According to r2SCAN+rVV10, HfCl$_4$ on a Si(100)-(2×1) slab whose dimer atoms each carry one F (molecularly adsorbed at 0.85 per nm²) (remark: not checked against measurements; at best metastable, as a reacted form is lower in r2SCAN+rVV10) has an energy of adsorption, negative when adsorption is favorable of -0.64 eV.
At the ωB97M-V//r2SCAN+rVV10 level, bis(1-dimethylamino-2-methyl-2-propoxo)nickel adsorbed on α-cristobalite SiO2(101) with 4.9 single silanols per nm² (molecularly adsorbed at 0.61 per nm²) (remark: the same calculation in r2SCAN+rVV10 missed its lab check) shows an energy of adsorption, negative when adsorption is favorable of -1.86 eV.